First-principles data

bare amorphous HfO2, reaction Ru(EtCp)2 → Ru(EtCp)* + EtCp* (Ru(EtCp)2 = bis(ethylcyclopentadienyl)ruthenium), 1.19 nm² cell
functional: rev-vdW-DF2//r2SCAN+rVV10
remark: r2SCAN+rVV10 missed its lab check on barriers; a lower path may exist; crowded by its periodic images; one patch of a glass that a learned potential made
activation barrier relative to the adsorbed state: 2.44 eV